First-principles data

[DFT-HSE06] As2 Mg1 O6 in P3̄1m: volume per atom = 9.9 Å3/atom
[DFT-PBEsol] Ge4 Sc1 Ti1 in Amm2: volume per atom = 16.7 Å3/atom
[DFT-HSE06] Na3VTe4 in R3m: volume per atom = 30.9 Å3/atom
[DFT-r2SCAN] Cd3 Se2 Te3 Zn2 in Cm: volume per atom = 29.8 Å3/atom
[DFT-r2SCAN] PtPdV6Si2Ge2 in Pm: volume per atom = 13.7 Å3/atom
[DFT-HSE06] Ca3 Ga2 O6 in I4/mmm: volume per atom = 12.3 Å3/atom
[SevenNet-0 (machine-learned potential)] F6 Rb3 Sc1 in Fm3̄m: volume per atom = 20.7 Å3/atom
[DFT-r2SCAN] RuRh3 in Pm-3m: volume per atom = 13.7 Å3/atom
[DFT-PBEsol] Cu4 Mo1 in I4/mmm: volume per atom = 12.1 Å3/atom
[DFT-r2SCAN] Al3BAs3P in Cm: volume per atom = 19.8 Å3/atom
[PET-OMat-S (machine-learned potential)] LaY4Au5 in P4/mmm: volume per atom = 24.1 Å3/atom
[DFT-r2SCAN] HfRuSi in Pnma: volume per atom = 15.7 Å3/atom
[DFT-PBEsol] Co1 W2 in I4/mcm: volume per atom = 13.8 Å3/atom
[MACE-MPA-0+D3(BJ) (machine-learned potential)] As1 Ga2 In3 Sb4 in Cm: volume per atom = 31.0 Å3/atom
[DFT-PBEsol] HfVO4 in I41md: volume per atom = 11.1 Å3/atom
[MACE-MPA-0 (machine-learned potential)] Cu1 O7 Si2 Sr2 in P4̄2₁m: volume per atom = 14.4 Å3/atom
[DFT-r2SCAN] Sb2Si2O7 in C2/m: volume per atom = 13.1 Å3/atom
[DFT-PBEsol] ordered SrSe₀.₂₅Te₀.₇₅ in Cmmm: volume per atom = 34.6 Å3/atom
[rVV10] Mo3 Se6 Ta1 Te2 in Cm: volume per atom = 23.0 Å3/atom
[DFT-r2SCAN] As2 Ba3 S8 in P3̄m1: volume per atom = 27.0 Å3/atom
[DFT-r2SCAN] Bi1 Sn2 Zn1 in R3m: volume per atom = 27.1 Å3/atom
[DFT-PBEsol] Y2Ge3N4O3 in P-421m: volume per atom = 12.9 Å3/atom
[PET-MAD-S 1.6 (machine-learned potential)] Al3 As2 Ga1 P2 in P3m1: volume per atom = 21.7 Å3/atom
[DFT-r2SCAN] Ru8Si9Ge3 in C2: volume per atom = 14.2 Å3/atom
[MACE-MPA-0 (machine-learned potential)] Au3 Co1 Ni2 Sn6 in C2/m: volume per atom = 20.2 Å3/atom
[DFT-PBEsol] Al1 Y8 in I4/mmm: volume per atom = 28.9 Å3/atom
[DFT-r2SCAN] ordered Cd₀.₈Zn₀.₂S in Imm2: volume per atom = 24.2 Å3/atom
[DFT-r2SCAN] ScPt5As in P4/mmm: volume per atom = 16.2 Å3/atom
[SevenNet-0 (machine-learned potential)] Mn1 Si2 in I4/mmm: volume per atom = 11.5 Å3/atom
[DFT-PBEsol] As6 S1 Se1 Sn8 in Immm: volume per atom = 23.6 Å3/atom
[MACE-MPA-0+D3(BJ) (machine-learned potential)] Ag3 Cl4 Li1 in I4̄2m: volume per atom = 24.9 Å3/atom
[DFT-PBEsol] Sr2TiSnO6 in Fm-3m: volume per atom = 12.6 Å3/atom